DFT results

compound; space group; functional; calculated band gap [eV]
monoclinic Bi4TeS5; Cm; HSE06; 1.02
orthorhombic YTc4P2; Cmmm; r2SCAN; 0.00
hexagonal Ba3MgSb2O9; P6_3/mmc; HSE06; 4.93
triclinic TiTe7S8O32; P1; G0W0 with spin-orbit coupling; 4.96
tetragonal SrLa2Sc2O7; I4/mmm; HSE06; 4.94
triclinic K8Ag8Bi7AlCl40; P-1; HSEsol; 3.64
Al15Sn8WO32; P1; HSE06; 2.05
tetragonal Be2SnGeP4; I-4; HSE06; 1.63